According to PET-OMat-S (machine-learned potential), Zr3Cu (space group Pm-3m) has an enthalpy of formation of 0.03 eV per atom.

At the GGA-PBE level, a two-dimensional structure of stannous oxide shows an enthalpy of formation of -1.25 eV per atom.